Simulation summary

At the HSE06 on r2SCAN geometries level, an O atom (bonded to 1 In and 3 Zn at 1.93 to 2.25 Å) in amorphous InZnO_x (In/Zn = 1/1) (quenched structure 3, no defects) (remark: such values missed their lab check; a learned potential made the glass) shows a ¹⁷O quadrupolar coupling constant C_Q of 2.66 MHz.

According to r2SCAN+rVV10, the band of the antisymmetric C-H stretch of CH3 bonded to N (the higher in wavenumber of 2 such; 7 modes per cell) at the reacting site after the step Hf(NMe2)4 → Hf(NMe2)3* + NMe2* on clean Ru(0001) (simulation cell of 1.0 nm²) (remark: the product may have lower forms) has an average length of the bonds undergoing the stretching vibration of 1.098 Å and a longitudinal Cartesian force constant between the bonded atoms of 28.3 eV/Å².

According to HSE06 on r2SCAN geometries, an O atom (bonded to 1 Ga and 3 Zn at 1.85 to 2.05 Å) in amorphous InGaZnO4 quenched at 3 K/ps (quenched structure 1, no defects) (remark: such values missed their lab check; a learned potential made the glass) has a ¹⁷O quadrupolar coupling constant C_Q of 2.29 MHz.

At the r2SCAN+rVV10 level, Hf0.5Zr0.5O2 (polar orthorhombic Pca2₁) doped with Al on 6.25% of the cation sublattice and charge-balanced by vacancies on 1.56% of O sites (uniform switching with polar-spacer interchange, (111) film, ε_biax = -1%, one quasirandom Hf15Zr15Al2O63 cell) (remark: not checked against measurements) shows a polarization switching barrier of 33.0 meV per formula unit, an energy of the switched state relative to the initial state, with the dopant sites unchanged of 18.0 meV per formula unit, a spontaneous polarization Ps (half the switched charge along c) of 42.0 μC cm⁻² and a spontaneous polarization along the film normal of 24.8 μC cm⁻².

At the ωB97X-D3(BJ) level, gaseous CuMe⁺ (doublet, cation of: methylcopper) shows a net Hirshfeld charge on the Cu atom of 0.81 e, a charge on the methyl ligand from Hirshfeld population analysis of 0.18 e, a Hirshfeld spin population ρ_spin(Cu) of 0.41 and a Hirshfeld spin population of the methyl group of 0.59.

At the r2SCAN+rVV10 level, a C atom (in C4H10AlO; bonded to H, O and 2 C) of the adsorbed product of the step O-H* + AlMe2(OiPr) → O-AlMe(OiPr)* + CH4 on α-cristobalite SiO2 (101) with silanol number αOH = 4.9 nm⁻² (single silanols) (θ = 0.61 nm⁻²) (remark: the product may have lower forms) shows a d_C-H of 1.10 Å, a d_C-O of 1.43 Å, an internuclear distance of the carbon-carbon bond of 1.52 Å and a height h above the top non-H atom of the adsorbate-free slab of 2.1 Å.

According to rev-vdW-DF2, an ordered monolayer of the phosphonic acid C11H23O3P (R-PO(OH)2 → RPO3H* + ½ H2, R = undec-10-enyl) on bare Mo(110) (3.58 molecules per nm², 1 per cell) (remark: this kind of calculation missed its lab check) has a monolayer height, measured from the uncoated surface's highest atom to the molecules' highest atom with H omitted of 11.9 Å.

At the PW6B95-D3(BJ)//ωB97X-D3(BJ) level, the reactant complex of the gas-phase reaction CoCp(CO) + SiH3OH → CoH(OSiH3)Cp(CO) (triplet; second reactant: a molecular model of a lone silanol, in its smallest model; surface modeled: silica) (remark: not checked against measurements) shows a relative enthalpy at 298 K (vs. separated reactants) of -27.7 kJ/mol.

According to unimolecular rate theory on r2SCAN-D4//PBE0-D3(BJ), gaseous WBr5 (N2 bath gas at 100 Pa, reactant at 10 Pa) (remark: the same calculation in ωB97M-V missed its lab check on main-group rates; spin-orbit coupling is treated only roughly) has a log10 of the upper limit to the total single-step unimolecular decomposition rate in s⁻¹ at 100 °C of -12.3, a log10 of the upper limit to the total single-step unimolecular decomposition rate in s⁻¹ at 200 °C of -6.3, a log10 of the upper limit to the total single-step unimolecular decomposition rate in s⁻¹ at 300 °C of -2.6, a log10 of the upper limit to the total single-step unimolecular decomposition rate in s⁻¹ at 400 °C of -0.2 and a temperature where the upper bound to the summed rate of one-step unimolecular decomposition pathways equals 0.01 s⁻¹ of 320 °C.

According to PBEsol on r2SCAN+rVV10 geometries, BaTiO3 perovskite with 1 Ca on Ti sites and 1 oxygen vacancy per 8 f.u. (lowest-energy configuration found, zero stress, space group P1, pseudocubic axes with a ≤ b ≤ c) (remark: this method missed its lab check; a lower form of the perovskite cell exists; functionals give different space groups) has an ε∞ along a of 5.49, a relative permittivity at optical frequencies for E ∥ b of 5.04 and a high-frequency relative permittivity parallel to the c axis of 5.07.

At the transition-state theory on HSE06-D3(BJ)//r2SCAN+rVV10 level, the reaction O-H* + HfCp(NMe2)3 → O-Hf(C5H5)(NMe2)2* + HNMe2 (HfCp(NMe2)3 = (cyclopentadienyl)tris(dimethylamido)hafnium) at a full inhibitor layer of acetic acid (bound by AcOH + OH* → C2H3O2* + H2O; 6.7 per nm²), less one molecule per cell, on amorphous HfO2 surface with an OH density of 6.7 nm⁻² (surface cell area 1.19 nm², p = 10 Pa) (remark: not checked against measurements; a surface atom is drawn up, over an unknown barrier; from a constrained structure, not a true saddle; one patch of a glass that a learned potential made; other bonds change too; the separated products may be too high; the top may be a constrained point on the way into the layer; with estimated vibrations) shows a base-10 logarithm of the per-site net rate in s⁻¹ at 150 °C, assuming no competing reactions of -30.5, a base-10 logarithm of the per-site net rate in s⁻¹ at 250 °C, assuming no competing reactions of -26.0 and a base-10 logarithm of the per-site net rate in s⁻¹ at 350 °C, assuming no competing reactions of -23.0.

At the r2SCAN+rVV10 level, WOCl4 adsorbed on a full inhibitor layer of butanethiol (bound by BuSH → C4H9* + S* + ½ H2; 2.7 per nm²), less one molecule per cell, on bare W(110) (1.48 nm² cell) shows a closest Cl···W contact, Cl of the molecule to W of the surface of 2.54 Å, a closest O···W contact, O of the molecule to W of the surface of 2.11 Å, a shortest W–W distance between the molecule and the surface of 2.58 Å, a Δz of the precursor's W from the undisturbed layer's top heavy atom, positive above it of -2.2 Å and a q_Bader of the adsorbed molecule of -1.77 e.

At the RPBE + defect scattering theory level, an aluminum vacancy in AlCu [C2/m, No. 12] (Al 4i site having Cu as its 1NN at 2.50 Å, cell setting with β = 125°) (remark: not checked against measurements) shows a Δρ0,avg/c in the dilute limit of 8.44 μΩ cm per at.%.

At the scalar-relativistic r2SCAN level, the neon–krypton neutral-atom pair in isolation (Φ = V/VC, with VC the bare-nucleus Coulomb repulsion, lowest electronic state found) (remark: this method missed its lab check on noble gases' repulsion below 80 eV) shows a screening function at r = 2.8 Å of 4.05e-05 and a screening function at r = 3 Å of 1.32e-05.

According to r2SCAN+rVV10, indium-doped wurtzite GaN (16.7% of cation sites) ((0001) growth plane, +2% biaxial strain, disorder represented by a single quasi-random Ga40In8N48 supercell) has a crystal volume per cation-sublattice site of 24.55 Å³, a c/a ratio of 1.576, a mean u parameter of 0.3826 and an average in-plane stress (positive = tensile, negative = compressive) of 7.6 GPa.

At the HSE06 on r2SCAN geometries level, an O atom (bonded to 1 In and 2 Ga; 3.18 Å from the defect) at an O vacancy holding one H (charge -1; as H on metal; the missing O was bonded to 3 Ga; nearest metals Ga at 1.4 Å, Zn at 2.0 Å, Ga at 2.3 Å, Zn at 3.0 Å and Ga at 3.2 Å) in In-Ga-Zn oxide (amorphous, 1:2:1 metal atomic ratio) (remark: such values missed their lab check; a learned potential made the glass; metals trap two of the electrons, and in HSE06 such forms are almost never as stable as charge +1) shows a ¹⁷O quadrupolar coupling constant C_Q of 3.66 MHz.

At the r2SCAN meta-GGA level, an In atom (bonded to 5 O; to 6 O without the defect; 2.28 Å from the defect) at an O vacancy (charge 0; the missing O was bonded to 4 In; nearest metals In at 1.9 Å, In at 2.1 Å, In at 2.3 Å, In at 3.0 Å and Ga at 3.2 Å) in amorphous InGaO_x (In/Ga = 3/1) (remark: such values missed their lab check, which had only other elements; a learned potential made the glass; it may ionize in a larger cell) shows a ¹¹⁵In NQCC (C_Q) of 119 MHz and a quadrupolar asymmetry parameter ηQ of 0.82.

According to RPBE//r2SCAN+rVV10, the ligand transfer F* + SiCl4 → Cl* + SiFCl3, which hands Cl to a top Al atom (originally bonded to 2 O and 2 F) on α-Al2O3(0001) slab with a fluorinated surface holding 10.2 F per nm² (cell area 1.37 nm²) (remark: r2SCAN+rVV10 missed its lab check on barriers; the starting site has a lower form) has a reaction barrier with respect to the adsorbed reactant of 0.69 eV, a saddle-point energy relative to the separated reactants of 1.15 eV, a reverse barrier from the adsorbed products of 1.03 eV and an effective barrier including desorption, defined as the largest rise from any state to a later state of 1.15 eV.

According to HSE06 on r2SCAN+rVV10 geometries, yttrium-doped wurtzite GaN (33.3% of cation sites) (film orientation (0001), +3% biaxial strain, single quasi-random Ga32Y16N48 supercell, lowest unconstrained path located for switching 48 formula units) has a calculated band gap (at the transition state) of 2.44 eV.

At the B2GP-PLYP-D3(BJ)//ωB97X-D3(BJ) level, the gas-phase dissociation GeMeI → GeMe + I (remark: not checked against measurements) shows a bond dissociation energy at 0 K of 2.93 eV.

At the r2SCAN + transition-state theory level, interstitial H in amorphous In-Ga oxide (In:Ga = 1:2) (180-atom sample no. 7) (remark: a learned potential made the glass; the activation energy is too high, to judge by measurements) shows a common logarithm of the defect's diffusion coefficient in cm² s⁻¹, charge state +1, 100 °C of -18.7, a common logarithm of the defect's diffusion coefficient in cm² s⁻¹, charge state +1, 200 °C of -15.2, a common logarithm of the defect's diffusion coefficient in cm² s⁻¹, charge state +1, 300 °C of -12.9 and a common logarithm of the defect's diffusion coefficient in cm² s⁻¹, charge state +1, 400 °C of -11.3.

At the HISS + one-dimensional multiphonon theory with HSE06 coupling level, copper in an interstitial position in silicon (N↑ − N↓ equivalent to 0 μB at q = +1 and 1 μB at q = 0) (remark: depends on the cell's size; other routes probably dominate; such values missed their lab check badly, and real capture can be far faster) shows an electron capture cross section by direct multiphonon emission at room temperature for the defect in charge state +1 of 4.8e-15 cm².

At the r2SCAN meta-GGA level, a Zn atom (bonded to 4 O; 3.86 Å from the defect) at an O vacancy holding two H (charge +2; as one H on metal and a hydroxyl; the missing O was bonded to 1 In and 3 Zn; nearest metals Zn at 2.0 Å, Zn at 2.0 Å, In at 2.1 Å, Zn at 2.4 Å and Zn at 3.6 Å) in amorphous In-Ga-Zn oxide (In:Ga:Zn = 1:1:2) (remark: such values missed their lab check; a learned potential made the glass) shows a ⁶⁷Zn quadrupolar coupling constant C_Q of -21.5 MHz and a quadrupolar asymmetry parameter ηQ of 0.25.

According to r2SCAN+rVV10, antipolar Pbca-ZrO2 with 6.25% of the host cations replaced by titanium (epitaxially strained to the (111) plane of the polar phase at -2% biaxial strain, in its own lowest-energy orientation, single Zr30Ti2O64 SQS) (remark: not checked against measurements) has a calculated band gap (counting any defect levels) of 3.48 eV.

At the r2SCAN+rVV10 level, an isolated Cl adatom on Ti(0001) (remark: not checked against measurements) shows an E_ads (vs. isolated atom, negative = bound) of -5.209 eV.

According to rev-vdW-DF2//r2SCAN+rVV10, the reaction Sn(NMe2)* + F* + Ga(NMe2)3(g) → Sn(NMe2)2* + GaF(NMe2)2(g) at a top Sn atom (originally bonded to 6 F) on SnF4(001) (cell area 1.65 nm²) (remark: not checked against measurements; a state may be metastable) has a reaction energy of the ligand uptake step of -0.38 eV.

At the HSE06 at r2SCAN's lattice level, a silicon interstitial in beta-silicon nitride (charge -3, C3h symmetry, atom: the defect's Si, with 3 Si and 3 N as neighbours) shows a highest single-atom vibrational wavenumber with all other atoms frozen of 454 cm⁻¹.

At the r2SCAN meta-GGA level, PdMg3 [P6_3/mmc, No. 194] (r2SCAN-optimized geometry) shows an average Fermi velocity of 9.19 ×10⁵ m/s.

According to r2SCAN meta-GGA, a Zn atom (bonded to 4 O; 3.72 Å from the defect) at an O vacancy holding one H (charge +1; as H on metal; the missing O was bonded to 4 Zn; nearest metals Zn at 1.9 Å, Zn at 2.0 Å, Zn at 2.0 Å, Zn at 2.8 Å and Zn at 3.1 Å) in amorphous InZnO_x (In/Zn = 1/5) (remark: not checked against measurements; a learned potential made the glass; without the cell's charged background, about 0.2 eV higher per unit of positive charge; with the core hole its sign may differ) has an initial-state Zn 1s core-level binding energy shift relative to the Zn average in the defect-free film of 0.12 eV and an initial-state Zn 1s core-level shift (CLS) from the same atom's binding energy in the pristine structure of 0.08 eV.

According to B2GP-PLYP-D3(BJ)//ωB97X-D3(BJ), the gas-phase dissociative electron attachment e⁻ + tBu → Me2C=CH2 + H⁻ (parent molecule: tert-butyl radical) (remark: not checked against measurements) has a thermodynamic threshold (T = 0 K) of 0.97 eV.

At the HISS + transition-state theory with r2SCAN prefactors level, interstitial H in amorphous In-Ga-Zn oxide (In:Ga:Zn = 4:1:1) (mean over samples) (remark: a learned potential made the glass; the activation energy is too high, to judge by measurements) shows a log10 D_eff [cm²/s] (T = 100 °C, EF = CBM, trapping at q = -1) of -21.4, a log10 D_eff [cm²/s] (T = 200 °C, EF = CBM, trapping at q = -1) of -17.2, a log10 D_eff [cm²/s] (T = 300 °C, EF = CBM, trapping at q = -1) of -14.4 and a log10 D_eff [cm²/s] (T = 400 °C, EF = CBM, trapping at q = -1) of -12.4.

At the HSE06 ΔSCF level, a Si atom (bonded to 3 O at 1.67 to 1.70 Å and 1 Hf at 2.79 Å; 1.7 Å from the defect's centre; 0.6 Å into the amorphous SiO2 from the interface) at an O vacancy (charge 0; 0.5 Å into the monoclinic HfO2 from the interface) in a stack of amorphous SiO2 with a monoclinic HfO2(001) overlayer (remark: atoms' shifts narrowly missed their lab check; one small model of the interface; the frozen core made Si's shifts 12% too large in test molecules) shows a Si 2p chemical shift from the average binding energy in the bulk-like region of the amorphous SiO2 in the absence of the defect of -1.95 eV.